Computed values

Q: What does GGA-PBEsol give for wurtzite AlN [P63mc]?
A: The elastic modulus C13 is 107.2 GPa, the elastic modulus C33 is 357.4 GPa, the elastic modulus C44 is 110.8 GPa, the ν_VRH is 0.253, the empirical-model Hv is 18.02 GPa and the polycrystalline P-wave velocity is 10.54 km/s.
Experiment gives it a C13 of 101 GPa (wurtzite), a C33 of 395 GPa (wurtzite), a C44 of 122.9 GPa (wurtzite), a Poisson's ratio of 0.237 (ceramic, sintered, 4-6 um grains, 1-2% voids), a Knoop hardness of 1200 kgf/mm² (wurtzite, 300 K) and a longitudinal speed of sound of 10570 m/s.

Q: What does PET-OMAD-S (machine-learned potential) give for zinc-blende InAs [F-43m] (at 3 GPa)?
A: The bulk modulus B is 67 GPa.
When InAs (F-43m) at ambient pressure is measured, the bulk modulus is 58 GPa (300 K).